First-principles data

Calculations on gaseous NbCl5(NHMe2) with PBE0-D3(BJ) yield a closest Nb-Cl separation between the central atom and its ligands of 2.266 Å, a maximum Nb-Cl distance between the central atom and its ligands of 2.339 Å, a d(Nb-N), centre to ligand of 2.399 Å, a central Nb atomic charge from intrinsic atomic orbitals of 1.31 e and a q_Bader(Nb), central atom of 2.50 e.

With PBE0-D3(BJ), we obtain for gaseous NbCl5(NH3) a closest Nb-Cl separation between the central atom and its ligands of 2.262 Å, a maximum Nb-Cl distance between the central atom and its ligands of 2.328 Å, a d(Nb-N), centre to ligand of 2.339 Å, a central Nb atomic charge from intrinsic atomic orbitals of 1.31 e and a q_Bader(Nb), central atom of 2.50 e.

Calculations on gaseous NbCl4(SMe) with PBE0-D3(BJ) yield a closest Nb-Cl separation between the central atom and its ligands of 2.272 Å, a maximum Nb-Cl distance between the central atom and its ligands of 2.309 Å, a d(Nb-S), centre to ligand of 2.345 Å, a central Nb atomic charge from intrinsic atomic orbitals of 1.21 e and a q_Bader(Nb), central atom of 2.32 e.

Calculations on gaseous NbCl4(NHtBu) with PBE0-D3(BJ) yield a closest Nb-Cl separation between the central atom and its ligands of 2.299 Å, a maximum Nb-Cl distance between the central atom and its ligands of 2.342 Å, a d(Nb-N), centre to ligand of 1.893 Å, a central Nb atomic charge from intrinsic atomic orbitals of 1.35 e and a q_Bader(Nb), central atom of 2.46 e.

With ωB97X-D3(BJ), we obtain for gaseous NbCl3 (name: niobium trichloride) a shortest centre–ligand Nb–Cl bond distance of 2.266 Å, a longest Nb(center)–Cl(ligand) distance of 2.284 Å, a smallest ∠(Cl–Nb–Cl) of 111 deg and a maximum Cl–Nb–Cl valence angle of 125 deg.

With ωB97X-D3(BJ), we obtain for gaseous NbCl5(OH2)⁻ (doublet, anion of: aquapentachloroniobium) a shortest centre–ligand Nb–Cl bond distance of 2.310 Å, a longest Nb(center)–Cl(ligand) distance of 2.448 Å, a Nb-O internuclear distance of 2.335 Å, a smallest ∠(Cl–Nb–Cl) of 87 deg, a maximum Cl–Nb–Cl valence angle of 168 deg and a smallest angle between Nb–Cl and Nb–O bonds at the same Nb atom of 77 deg.

Calculations on gaseous NbCl5(PH3) (name: pentachloro(phosphine)niobium) with ωB97X-D3(BJ) yield a shortest centre–ligand Nb–Cl bond distance of 2.260 Å, a longest Nb(center)–Cl(ligand) distance of 2.329 Å, a Nb-P internuclear distance of 2.650 Å, a smallest ∠(Cl–Nb–Cl) of 88 deg, a maximum Cl–Nb–Cl valence angle of 161 deg and a smallest angle between Nb–Cl and Nb–P bonds at the same Nb atom of 77 deg.